Computed values

| crystal | case | method | remark | segregation energy from the same defect in bulk CoSi2 (negative if bound) [eV] |
|---|---|---|---|---|
| diffusion of the Co vacancy along the coincidence interface of Si-terminated CoSi2(111) with two sheets of graphene | matched at 3:7 surface cells, rotated by 10.9°, graphene strained by 0.1% and 0.1% | rev-vdW-DF2 | the same calculation in r2SCAN missed its lab check; an idealized interface | -0.29 |
| diffusion of the Co self-interstitial along the Σ9 (221)[1-10] symmetric tilt grain boundary in fluorite CoSi2 | - | DFT (PBEsol) | not checked against measurements | -0.05 |
| diffusion of the Si self-interstitial along the coincidence interface of Si-terminated CoSi2(111) with N-terminated wurtzite AlN(000-1) | periodic interface cell with 9:13 surface cells, 13.9° between the lattices, AlN strain 0.7% × 0.7% | r2SCAN meta-GGA | this method missed its lab check; an idealized interface; the defect's lowest form includes an antisite, and might come apart | -1.83 |
| diffusion of the Si self-interstitial along the coincidence interface of Si-terminated CoSi2(111) with Ti(0001) | matched at 7:12 surface cells, rotated by 10.9°, Ti strained by -2.2% and -2.2% | DFT (PBEsol) | the same calculation in r2SCAN missed its lab check; an idealized interface; may depend on the cell's width; metastable, as the host can rebuild around the defect; the defect probably lies lower away from the interface; not relaxed in its magnetic state; the defect's lowest form includes an antisite, and might come apart; the interface was relaxed in a higher electronic state | -1.45 |
| diffusion of the Co vacancy along the coincidence interface of Si-terminated CoSi2(111) with Si-terminated 3C-SiC(111) | periodic interface cell with 9:13 surface cells, 13.9° between the lattices, SiC strain 1.5% × 1.5% | r2SCAN meta-GGA | this method missed its lab check; an idealized interface | -0.87 |
| diffusion of the Si self-interstitial along the coincidence interface of Si-terminated CoSi2(111) with bcc Ta(110) | commensurate 5:8 supercell, rotated 24.7°, with Ta strained 0.5%/-1.5% | DFT (PBEsol) | the same calculation in r2SCAN missed its lab check; an idealized interface; metastable, as the host can rebuild around the defect; the defect's lowest form includes an antisite, and might come apart | -0.43 |